Calculated properties

NbPt in Pmma by r2SCAN => cell length a 4.624 angstrom, b-axis lattice constant 2.789 angstrom, c 5.032 angstrom, density 14.74 g/cm³, mean nearest-neighbor separation 2.789 angstrom, shortest nearest-neighbor distance 2.789 angstrom
Sr3GeO in Pnma, (001) surface, 7.1 Å film by r2SCAN => ionisation energy 2.04 eV